First-principles data

Formula & Space group & Method & Result \\
\hline
carbon dioxide-III & No. 64 & DFT-LDA & CBM effective mass 0.76 mₑ \\
Mg$_{2}$Sc$_{2}$Nb & No. 139 & r2SCAN meta-GGA & mass density 3.499 g/cc; ⟨d$_{NN}$⟩ 3.032 Å; unit-cell edge length a 3.032 Å; lattice parameter c 23.90 Å; average Nb-site bond length (12 nearest neighbors) 3.067 Å \\